DFT results

W5Mo3 (space group P4/mmm), neutral Mo vacancy (site 2 of 2), 32-atom cell, Mo-rich | r²SCAN+rVV10 | ΔEf: 4.02 eV
TiNbCo4Al2 (space group P-4m2), neutral Nb vacancy, 32-atom cell, from the pure elements | HSE06 (remark: doubtful: it includes the strain energy of another functional's geometry) | ΔEf: 1.11 eV